DFT results

SrCa<sub>2</sub>As<sub>2</sub> [P-3m1, trigonal]; r2SCAN+SOC; heat of formation -1.4 eV atom⁻¹
YPtAu<sub>2</sub> [P4/mmm, tetragonal]; LAK; heat of formation -0.7 eV atom⁻¹
Ca<sub>2</sub>AuAg [P4/mmm, tetragonal]; PBEsol; heat of formation -0.5 eV atom⁻¹
HfW<sub>2</sub>C<sub>2</sub> [Immm, orthorhombic]; HSE06; heat of formation -0.3 eV atom⁻¹
MgCd4Hg3S8 [P3m1]; r2SCAN; heat of formation -0.7 eV atom⁻¹
Ba2GeTe4 [P21/m]; HSE06; heat of formation -1.2 eV atom⁻¹
KNbTe<sub>2</sub> [P-6m2, hexagonal]; PBEsol; heat of formation -0.7 eV atom⁻¹
Ti<sub>3</sub>Pt<sub>3</sub>Ge<sub>2</sub>Si [I-4m2, tetragonal]; WC; heat of formation -0.9 eV atom⁻¹
PtSeS [P2/m]; HSE06+D3(BJ) (remark: doubtful: it includes the strain energy of another functional's geometry); heat of formation -0.4 eV atom⁻¹
M'-LuTaO4 [P2/c]; PBEsol; heat of formation -3.3 eV atom⁻¹
MoFe<sub>2</sub>Al [Fm-3m, cubic]; MS2 (remark: not the ground state); heat of formation -0.2 eV atom⁻¹
Cs2SF4Cl2 [I4/m]; TPSS (remark: doubtful: it includes the strain energy of another functional's geometry); heat of formation -1.7 eV atom⁻¹